We ran DFT-r2SCAN on AuBGe38Ni34PdPt4Sn (space group Cm) and found that its G is 65 GPa and its Young's modulus of elasticity is 170 GPa.
When Ag2GeS4Sr (space group Ama2) is calculated with HSE06+D3, the formation enthalpy is -0.89 eV/atom.